Calculated properties

InCe3H (space group #221) | DFT (PBE) | E_form -0.29 eV atom⁻¹
LuNa3Sb2 (space group #72) | hybrid DFT (HSE06) | calculated band-gap energy 1.29 eV
CaBaLi2N2 (space group #31) | DFT (r2SCAN) | E_form -0.64 eV atom⁻¹
CsUTeSe (space group R-3m) | DFT (PBE) | E_form -1.02 eV atom⁻¹
Sn3Ru5Mg2 (space group #166) | DFT (r2SCAN) | E_form -0.15 eV atom⁻¹
hexagonal MnLiBO3 | r2SCAN+U | density 3.31 g cm⁻³ | energy relative to competing phases -23 meV per atom
Cu4Na2S3 (space group #162) | hybrid DFT (HSE06) | calculated band-gap energy 0.83 eV
AuY (space group #63) | DFT (PBE) | E_form -0.91 eV atom⁻¹
Fe2MnS4 (space group #74) | DFT (r2SCAN) | calculated band-gap energy 0.00 eV
Li2MnBr4 (space group Cmmm) | r2SCAN+rVV10 | net magnetic moment μ 0.00 μB/atom
AuK2P (space group #63) | r2SCAN+rVV10 | E_form -0.58 eV atom⁻¹
Gd4SbSe3 (space group #139) | r2SCAN+rVV10 (remark: the magnetic order is undecided) | maximum on-site magnetic moment 7.07 μB | magnetization 0.00 T | spin polarization ratio at the Fermi energy (absolute value) 0.0 % | energy change from FM to the most stable non-FM ordering -38 meV per magnetic atom